Calculations on trigonal Mg3Zn3S4Se2 in #156 (ε_[1-100] = +1%, uniaxial) with DFT (PBEsol) yield an electron effective mass of 0.18 m_e.